An O atom (bonded to 4 In at 2.05 to 2.29 Å) in a-InGaZnO<sub>4</sub> obtained at a quenching rate of 3 K ps⁻¹ (quenched structure 4, no defects) was studied in DFT-r2SCAN (remark: such values missed their lab check; a learned potential made the glass), where its quadrupole coupling C_Q of ¹⁷O equals -1.59 MHz and its field-gradient asymmetry η equals 0.79. Interstitial silicon (Si<sub>i</sub>) in β-silicon nitride (q = -1, S = 1/2, approximate Cs symmetry) was studied in DFT-HSE06, where its net spin on all the N atoms equals 0.29 electrons and its net spin on all the Si atoms equals 0.71 electrons. Within HSE06 on r²SCAN geometries, an O atom (bonded to 3 In and 1 Ga; 3.10 Å from the defect) at an O vacancy holding two H (charge +2; as one H on metal and a hydroxyl; the missing O was bonded to 3 In; nearest metals In at 1.9 Å, In at 2.1 Å, In at 2.3 Å, In at 3.1 Å and Ga at 3.3 Å) in amorphous In-Ga-Zn oxide (In:Ga:Zn = 2:1:1) (remark: such values missed their lab check; a learned potential made the glass) is found to have a quadrupole coupling C_Q of ¹⁷O of -1.56 MHz. The initial uptake of MoCl5 after the inhibitor pyridine (100 Pa; a layer with a one-molecule gap in each cell wherever it stays) on clean Mo(110) vs. amorphous SiO<sub>2</sub> with 4.1 OH/nm² (10 Pa precursor partial pressure) was studied in transition-state theory on r²SCAN+rVV10 (no better than guessing on published processes) (remark: this method missed its lab check on sticking probabilities; first steps on ideal surfaces, not a film's selectivity; one patch of a glass that a learned potential made; the slab has a lower form; this approach missed its lab check on selectivity; uptake on Mo(110) may be too high; uptake on SiO2 may be too low), where its log10 of the uptake rate on Mo(110) over that on SiO2 (250 °C) equals 1.0, its log10 of the uptake rate on Mo(110) over that on SiO2 (400 °C) equals 1.8 and its log10 of the uptake rate on Mo(110) over that on SiO2 (550 °C) equals 2.2. Within rev-vdW-DF2, SiH<sub>3</sub>SiH<sub>2</sub> adsorbed on a (0001) ruthenium surface already carrying 1.9 acetylacetonate groups per square nanometer (1.59 nm² cell, acac: acetylacetonate) (remark: an adsorbate has partly split; an adsorbed state may be short-lived) is found to have a net Bader charge on the adsorbate of 0.47 e, a work function change on adsorption of -0.28 eV and a highest harmonic wavenumber of the adsorbate of 2101 cm-1. Within PBE0-D3(BJ), the gas-phase reaction BEt → B + Et (remark: not checked against measurements) is found to have a bond dissociation enthalpy at 298 K of 362.1 kJ/mol and a reaction entropy at 298 K and 1 bar of 138 J/(mol K). A Zn atom (bonded to 4 O; 2.35 Å from the defect) at interstitial H (charge -1; as a hydroxyl; nearest metals Ga at 2.3 Å, Zn at 2.4 Å, Ga at 2.7 Å, Ga at 2.8 Å and Zn at 2.9 Å) in amorphous oxide of Ga and Zn in the atomic ratio 1:2 was studied in DFT-r2SCAN (remark: not checked against measurements; a learned potential made the glass; metals trap two of the electrons, and in HSE06 such forms are almost never as stable as charge +1; without the cell's charged background, about 0.2 eV higher per unit of positive charge; with the core hole its sign may differ), where its initial-state Zn 1s binding-energy shift (relative to its element's mean in the defect-free film) equals 0.15 eV and its initial-state Zn 1s binding-energy shift (relative to the same atom without the defect) equals 0.20 eV. Within DFT-HSE06, a C dangling bond back-bonded to three Si atoms near the interface of SiO<sub>2</sub> on the polar faces of 4H-SiC (model 3) (C-face (000-1) 4H-SiC under study at interface 2 with SiO<sub>2</sub>, defect depth 0.9 Å in the 4H-SiC) (remark: one site in one model; one charge is only metastable; this method failed its lab check) is found to have a transition level above valence band of 4H-SiC (+1/0) of -0.23 eV. Within DFT-r2SCAN, an O atom (bonded to 2 Ga and 2 Zn; 3.01 Å from the defect) at interstitial H (charge -1; as a hydroxyl; nearest metals Zn at 2.4 Å, In at 2.7 Å, In at 2.8 Å, Ga at 2.8 Å and Ga at 3.0 Å) in amorphous In-Ga-Zn oxide (In:Ga:Zn = 1:3:2) (remark: such values missed their lab check; a learned potential made the glass; it may ionize in a larger cell; metals trap two of the electrons, and in HSE06 such forms are almost never as stable as charge +1) is found to have a quadrupole coupling C_Q of ¹⁷O of 2.23 MHz and a field-gradient asymmetry η of 0.72. gaseous FeF2(CO)4⁻ (doublet, rearranged, anion of: tetracarbonyldifluoroiron) was studied in ωB97X-D3(BJ), where its shortest Fe-F distance equals 1.908 Å and its shortest Fe-C distance equals 1.776 Å. Within r²SCAN+rVV10//rev-vdW-DF2, CHCHCHC(ads) → CHCHC(ads) + CH(ads) on mixed-terminated (Co/Si) CoSi(100) (remark: not checked against measurements; the slab's lower magnetic state isn't used) is found to have a reaction energy (each species adsorbed separately) of 0.52 eV. Within RPBE//rev-vdW-DF2, Mo(NH<sub>3</sub>)Cl<sub>4</sub>* → Mo(NH<sub>3</sub>)Cl<sub>3</sub>* + Cl* on the Mo/N-terminated β-Mo<sub>2</sub>N(001) surface is found to have an activation barrier from the adsorbed reactant of 0.50 eV.